Calculated properties

Calculations on 20-micron 2H-C at a doping level of 4e15/cm³ with Band-to-band tunnelling model with HSE06 gap and PBE momentum matrix elements (remark: an upper limit) yield a log10 of the tunneling current density at breakdown of -20 A/cm².
With Quantum ESPRESSO (PBE), we obtain for a 4H-BAs drift region 20 µm thick with a doping level of 3.7 × 10¹⁵ cm⁻³ (remark: an upper limit) a log10 of the tunneling current density at breakdown of -20 A/cm².